DFT results

## bare Mo(110) versus amorphous Si3N4 with 4.3 NH2 and 4.3 NH per nm², initial uptake of bis(acetylacetonato)dioxomolybdenum after the inhibitor aniline (100 Pa; a full layer wherever it stays), precursor supplied at 10 Pa
transition-state theory on optB88-vdW//r²SCAN+rVV10 (no better than guessing on published processes) results
remark: r2SCAN+rVV10 missed its lab check on sticking probabilities; first steps on ideal surfaces, not a film's selectivity; one patch of a glass that a learned potential made; the limits are for a further step that takes 1 s or no time; the slab has a lower form; this approach missed its lab check on selectivity; uptake on Mo(110) is rough; uptake on Si3N4 may be too low
minimum log10 ratio of the uptake rate on Mo(110) to that on Si3N4 at 150 °C: -5.3
minimum log10 ratio of the uptake rate on Mo(110) to that on Si3N4 at 350 °C: -6.1
upper bound on log10 of the uptake-rate ratio, Mo(110) to Si3N4, at 150 °C: 0.1
upper bound on log10 of the uptake-rate ratio, Mo(110) to Si3N4, at 350 °C: -4.9